(010) surface of α-MoO3 with 7.0 HF per nm² adsorbed on the clean surface, lateral cell area of 1.29 nm²
functional: r2SCAN+rVV10
remark: a rebuilt layer, which a real surface needn't reach; the slab may be too thin
q_O from Bader analysis, averaged over surface O with 1 bonded added H, after modification: -1.18 e
average initial length of the O–Mo back bonds left unbroken by the modification, for surface O atoms that bond to 1 added H: 1.939 angstrom
avg. O-Mo back bond length, modified surface, intact bonds, surface O with 1 added H: 1.954 angstrom